MnNi2Al3 (P-3m1) / r²SCAN / total magnetic moment per atom 0.00 μB/atom
LaIr$_2$Be$_2$ (Fddd, #70) / the learned potential PET-MAD, at its own relaxed structure and not DFT's / MLIP-relaxed volume 16.71 Å3/atom / MLFF-predicted E$_{form}$ after MLFF relaxation -0.653 eV per atom / MLIP energy above competing phases (MLIP-relaxed structures) 24 meV per atom
Pb$_3$ScAl$_3$O$_6$(PO$_4$)$_2$ (P321, #150) / r2SCAN+rVV10 / ρ 5.71 g/cm^3 / E$_{hull}$ (compound itself excluded from the hull) 91 meV per atom / cohesive energy per atom 5.74 eV per atom
CsRbPb2F6 (Pmc21) / r2SCAN+rVV10 / volume per atom 20.3 Å3/atom